Tl2MnTi2Se6 (space group C2/m) / r2SCAN+rVV10 shifted to the HSE06 gap / refractive index extrapolated to infinite wavelength: 3.72 / clamped-ion dielectric permittivity ε(∞): 13.8 / real part of the complex refractive index at 589 nm: 3.25 / optical anisotropy Δn in the long-wavelength limit: 0.307 / birefringence value (Δn) at λ = 589 nm: 0.176 / lowest photon energy with direct absorption coefficient α_dir ≥ 1 μm⁻¹: 0.99 eV
C8H10O4 (space group P21/c) / r2SCAN+rVV10 shifted to the HSE06 gap / refractive index extrapolated to infinite wavelength: 1.85 / clamped-ion dielectric permittivity ε(∞): 3.44 / real part of the complex refractive index at 589 nm: 2.02 / optical anisotropy Δn in the long-wavelength limit: 0.404 / birefringence value (Δn) at λ = 589 nm: 0.596 / reciprocal dispersive power: 4.2
MgSn(CO3)2 (space group R-3) / r2SCAN shifted to the HSE06 gap / refractive index extrapolated to infinite wavelength: 1.88 / clamped-ion dielectric permittivity ε(∞): 3.55 / real part of the complex refractive index at 589 nm: 1.93 / optical anisotropy Δn in the long-wavelength limit: 0.208 / birefringence value (Δn) at λ = 589 nm: 0.229 / reciprocal dispersive power: 26
MgCd4S5 (space group R3m) / r2SCAN+rVV10 shifted to the HSE06 gap / refractive index extrapolated to infinite wavelength: 2.23 / clamped-ion dielectric permittivity ε(∞): 4.96 / real part of the complex refractive index at 589 nm: 2.37 / optical anisotropy Δn in the long-wavelength limit: 0.003 / birefringence value (Δn) at λ = 589 nm: 0.011 / lowest photon energy with direct absorption coefficient α_dir ≥ 1 μm⁻¹: 2.42 eV
TiP3O9 (titanium(III) metaphosphate) (space group Cc) / r2SCAN+U shifted to the HSE06 gap / refractive index extrapolated to infinite wavelength: 1.63 / clamped-ion dielectric permittivity ε(∞): 2.64 / real part of the complex refractive index at 589 nm: 1.64 / optical anisotropy Δn in the long-wavelength limit: 0.020 / birefringence value (Δn) at λ = 589 nm: 0.021 / reciprocal dispersive power: 52
AlCrIrO6 (space group P42nm) / r2SCAN+U shifted to the HSE06 gap / refractive index extrapolated to infinite wavelength: 4.16 / clamped-ion dielectric permittivity ε(∞): 17.3 / real part of the complex refractive index at 589 nm: 1.36 / optical anisotropy Δn in the long-wavelength limit: 0.103 / birefringence value (Δn) at λ = 589 nm: 0.695 / lowest photon energy with direct absorption coefficient α_dir ≥ 1 μm⁻¹: 0.81 eV
Na3MgIn3Cl8 (space group R-3m) / r2SCAN+rVV10 shifted to the HSE06 gap / refractive index extrapolated to infinite wavelength: 1.89 / clamped-ion dielectric permittivity ε(∞): 3.58 / real part of the complex refractive index at 589 nm: 1.97 / optical anisotropy Δn in the long-wavelength limit: 0.037 / birefringence value (Δn) at λ = 589 nm: 0.015 / reciprocal dispersive power: 14
Ca2FeWO6 (space group P-1) / r2SCAN+U shifted to the HSE06 gap / refractive index extrapolated to infinite wavelength: 2.21 / clamped-ion dielectric permittivity ε(∞): 4.89 / real part of the complex refractive index at 589 nm: 2.43 / optical anisotropy Δn in the long-wavelength limit: 0.077 / birefringence value (Δn) at λ = 589 nm: 0.279 / lowest photon energy with direct absorption coefficient α_dir ≥ 1 μm⁻¹: 2.20 eV
Li2Ce2O2TeSe (space group P4mm) / r2SCAN shifted to the HSE06 gap / refractive index extrapolated to infinite wavelength: 2.18 / clamped-ion dielectric permittivity ε(∞): 4.76 / real part of the complex refractive index at 589 nm: 2.26 / optical anisotropy Δn in the long-wavelength limit: 0.057 / birefringence value (Δn) at λ = 589 nm: 0.061 / lowest photon energy with direct absorption coefficient α_dir ≥ 1 μm⁻¹: 2.84 eV
Cs2H2Po (space group C2/c) / r2SCAN shifted to the HSE06 gap+SOC / refractive index extrapolated to infinite wavelength: 2.02 / clamped-ion dielectric permittivity ε(∞): 4.10 / real part of the complex refractive index at 589 nm: 2.21 / optical anisotropy Δn in the long-wavelength limit: 0.028 / birefringence value (Δn) at λ = 589 nm: 0.045 / reciprocal dispersive power: 6.0
SrHfO3 (strontium hafnate) (space group Cmcm) / r2SCAN shifted to the HSE06 gap / refractive index extrapolated to infinite wavelength: 1.96 / clamped-ion dielectric permittivity ε(∞): 3.83 / real part of the complex refractive index at 589 nm: 1.99 / optical anisotropy Δn in the long-wavelength limit: 0.012 / birefringence value (Δn) at λ = 589 nm: 0.013 / reciprocal dispersive power: 44
Y6TaO12 (space group R-3) / r2SCAN shifted to the HSE06 gap / refractive index extrapolated to infinite wavelength: 2.18 / clamped-ion dielectric permittivity ε(∞): 4.77 / real part of the complex refractive index at 589 nm: 2.72 / optical anisotropy Δn in the long-wavelength limit: 0.454 / birefringence value (Δn) at λ = 589 nm: 1.890 / lowest photon energy with direct absorption coefficient α_dir ≥ 1 μm⁻¹: 1.73 eV